First-principles data

| Formula | Symmetry | Theory | Result | experiment |
|---|---|---|---|---|
| CsLaCdSe3 | Cmcm | r²SCAN+rVV10 | ρ_calc 5.15 g/cm³; decomposition energy (negative if stable) -7 meV per atom; E_coh per atom 4.06 eV/atom | - |
| L21 Cu₂TiIn | - | r2SCAN | ρ_calc 8.08 g/cm³; decomposition energy (negative if stable) 3 meV per atom; E_coh per atom 3.87 eV/atom; N(E_F) 0.45 per eV per atom | - |
| Ta2Be | I4/mcm | r2SCAN | ρ_calc 13.92 g/cm³; decomposition energy (negative if stable) -18 meV per atom; E_coh per atom 6.76 eV/atom; N(E_F) 0.58 per eV per atom | - |
| niobium dioxyfluoride (NbO₂F) | Amm2, no. 38 | r²SCAN+D4 | ρ_calc 3.88 g/cm³ | NbO2F (cubic, Pm-3m): density 4 g/cm³ (298 K) |
| Li₂Zn₂(CO₃)₃ | C2, no. 5 | r2SCAN | ρ_calc 3.60 g/cm³; decomposition energy (negative if stable) 15 meV per atom; E_coh per atom 5.13 eV/atom | - |
| BaPtGe₃ | I4mm, no. 107 | r²SCAN+rVV10 | ρ_calc 8.55 g/cm³; decomposition energy (negative if stable) -83 meV per atom; E_coh per atom 4.80 eV/atom; N(E_F) 0.30 per eV per atom | - |
| YNiSiH | P4/nmm, no. 129 | r2SCAN | ρ_calc 5.36 g/cm³; E_coh per atom 4.76 eV/atom; N(E_F) 0.427 per eV per atom | - |
| Ti₃B₂C₂ | R3̄m, no. 166 | PBEsol | ρ_calc 4.85 g/cm³; N(E_F) 0.11 per eV per atom | - |
| La2PO2 | Cmce | r2SCAN | ρ_calc 5.10 g/cm³; E_coh per atom 6.31 eV/atom | - |
| thortveitite-type calcium pyroarsenate | - | r2SCAN | ρ_calc 3.59 g/cm³; decomposition energy (negative if stable) 9 meV per atom; E_coh per atom 4.98 eV/atom | - |
| niobium oxide dichloride (NbOCl₂) | C2, no. 5 | r²SCAN+rVV10 | ρ_calc 3.71 g/cm³; decomposition energy (negative if stable) -37 meV per atom; E_coh per atom 5.19 eV/atom | - |
| cesium calcium phosphate (CsCaPO₄) | I4̄, no. 82 | r²SCAN+rVV10 | ρ_calc 2.95 g/cm³; E_coh per atom 5.39 eV/atom | - |
| chromium trioxide (CrO₃) | Ama2, no. 40 | r²SCAN+U | ρ_calc 2.82 g/cm³; decomposition energy (negative if stable) 70 meV per atom | density 2.82 g/cm³ (single crystal, X-ray density, X-ray diffraction) |
| Zr₂CoNi | Fm3̄m, no. 225 | r2SCAN | ρ_calc 7.58 g/cm³; decomposition energy (negative if stable) 85 meV per atom; E_coh per atom 5.49 eV/atom; N(E_F) 0.79 per eV per atom | - |
| CuAcO2 | Pnma | r²SCAN+rVV10 | ρ_calc 7.48 g/cm³; E_coh per atom 5.89 eV/atom | - |
| Cu₂CdI₄ | C2/m, no. 12 | optB86b-vdW | ρ_calc 5.76 g/cm³; decomposition energy (negative if stable) 18 meV per atom | - |
| Na₂PbZnO₄ | P2/m, no. 10 | r²SCAN+rVV10 | ρ_calc 6.66 g/cm³; E_coh per atom 3.84 eV/atom | - |
| LiAuSb | F4̄3m, no. 216 | r2SCAN | ρ_calc 8.54 g/cm³; decomposition energy (negative if stable) -90 meV per atom; E_coh per atom 3.02 eV/atom; N(E_F) 0.37 per eV per atom | - |
| cobalt arsenide (CoAs) | P6₃/mmc, no. 194 | r2SCAN | ρ_calc 8.27 g/cm³; decomposition energy (negative if stable) 45 meV per atom; E_coh per atom 3.96 eV/atom; N(E_F) 0.57 per eV per atom | CoAs (orthorhombic, Pnma): density 8.22 g/cm³ (298 K) |
| PbGeS₂ | Pmc2₁, no. 26 | rev-vdW-DF2 | ρ_calc 5.96 g/cm³ | - |
| MgZrIr₂Sb₂ | I4̄2d, no. 122 | r2SCAN | ρ_calc 9.89 g/cm³; E_coh per atom 5.19 eV/atom; N(E_F) 0.455 per eV per atom | - |
| PrNiAs₂ | P4₂/mmc, no. 131 | PBEsol | ρ_calc 7.44 g/cm³; N(E_F) 0.38 per eV per atom | - |
| thorium monoantimonide (ThSb) | Pm3̄m, no. 221 | r2SCAN | ρ_calc 10.09 g/cm³; E_coh per atom 5.18 eV/atom; N(E_F) 0.498 per eV per atom | - |
| K₇LiSc₈Cl₁₆F₁₆ | Fmm2, no. 42 | HSE06 | ρ_calc 2.30 g/cm³ | - |
| ReRh₂Ir | I4/mmm, no. 139 | r2SCAN | ρ_calc 17.32 g/cm³; E_coh per atom 6.44 eV/atom; N(E_F) 1.248 per eV per atom | - |
| SrTh₃Ni₄ | Pmmn, no. 59 | r²SCAN+rVV10 | ρ_calc 9.35 g/cm³; decomposition energy (negative if stable) 68 meV per atom; E_coh per atom 5.38 eV/atom; N(E_F) 0.70 per eV per atom | - |
| CaLaIr2P | C2 | r2SCAN | ρ_calc 9.49 g/cm³; decomposition energy (negative if stable) 155 meV per atom; E_coh per atom 5.63 eV/atom; N(E_F) 0.40 per eV per atom | - |
| ThMn₂Si₂ | I4/mmm, no. 139 | PBE | ρ_calc 8.00 g/cm³; decomposition energy (negative if stable) -85 meV per atom; E_coh per atom 5.25 eV/atom; N(E_F) 0.22 per eV per atom | - |
| YPd₄Al₈ | I4/mmm, no. 139 | r2SCAN | ρ_calc 5.82 g/cm³; decomposition energy (negative if stable) 38 meV per atom; E_coh per atom 4.54 eV/atom; N(E_F) 0.25 per eV per atom | - |
| Na₃Al₃(PO₄)₄ | P2₁/c, no. 14 | r2SCAN | ρ_calc 2.86 g/cm³; decomposition energy (negative if stable) 12 meV per atom; E_coh per atom 5.54 eV/atom | - |
| KAu₄Sn₂ | I4/mcm, no. 140 | PBE | ρ_calc 10.25 g/cm³; decomposition energy (negative if stable) 16 meV per atom; E_coh per atom 3.02 eV/atom; N(E_F) 0.33 per eV per atom | - |
| Mg₂Ni₂Si | Immm, no. 71 | r2SCAN | ρ_calc 4.42 g/cm³; E_coh per atom 3.85 eV/atom; N(E_F) 0.369 per eV per atom | - |